1. Hf2Fe2Ir2AlGa in P-4m2, #115: mTASK median energy of optical transitions 2.591 eV
2. BaAgPO4 in P-421m, #113: OFR2 strong optical absorption onset E_onset at 10 μm⁻¹ 4.812 eV, reflectance at 589 nm 8.829 %, refractive index at a wavelength of 589 nm 1.845, optical extinction coefficient at a wavelength of 589 nm 0.000, refractive index at a wavelength of 193 nm 2.018, optical extinction coefficient at a wavelength of 193 nm 0.647
3. B2Al3N4P in I-4m2, #119: PET-OMAD-S (machine-learned potential) modulus of rigidity (Hill average) 129.4 GPa, Hill-averaged Young's modulus 319.1 GPa, single-crystal elastic constant C11 397.0 GPa, single-crystal elastic constant C12 37.60 GPa, single-crystal elastic constant C13 144.2 GPa, single-crystal elastic constant C33 349.9 GPa
4. SiGeS4 in I-4, #82, biaxial ε_∥ = -1%, (100) plane: DFT-HSE06 (remark: doubtful) orientationally averaged effective hole mass (harmonic average) 1.166 m_0
5. Cd2Mg6S5Te3 in P3m1: EV93 calculated band gap 1.16 eV
6. Tl5Br4I in C2/m, -1.5% biaxial strain in the (001) plane: DFT-PBEsol orientationally averaged effective hole mass (harmonic average) 0.340 m_0, elastic strain energy 1.286 meV/atom, average in-plane normal stress (+ tensile, − compressive) -0.363 GPa
7. CaBF5 in Pmn21, #31: WC formation energy per atom -3.39 eV atom⁻¹
8. ScCoBC in Pmm2, #25: DFT-r2SCAN formation energy per atom -0.35 eV atom⁻¹
9. C13H10N4S5 in C2, #5, pressurized to 0.5 GPa: r²SCAN+D3(BJ) (remark: without LO-TO splitting) highest optical phonon frequency at Γ 3410 cm-1
10. indium scandium nitride InScN2 in P-3m1, #164: PET-OMat-S (machine-learned potential) V/N 14.4 A^3/atom
11. Hg2SiTe4 in I-42m, #121: PBEsol+D3(BJ) V/N 31.2 A^3/atom
12. CsMoSeO6 in P312, #149: MACE-MPA-0 (machine-learned potential) incompressibility 38 GPa